Computed values

With r2SCAN, we obtain for a (001)-oriented TiNbSi4 surface [C2/m] (slab thickness = 14.3 Å) a vacuum work function of 4.44 eV.

With PBEsol, we obtain for a (100)-oriented TiPd5Cu2 surface [I4/mmm] (slab thickness = 9.8 Å) a vacuum work function of 4.78 eV.